Formula  Space group  System  Functional  EA [eV]
HSi3  -  two-dimensional crystal, Br substitution at the outermost H sites  r²SCAN  4.44
AlClCuN  P3m1, trigonal  (11-20) face, 4.9 Å thick  PBE+D3  3.90
ScInN2  P4/mmm  (110) surface, 4.5 Å film  HSE06  3.25
Sc2InN3  I4/mmm  (110) surface, 4.5 Å film  PBEsol  3.02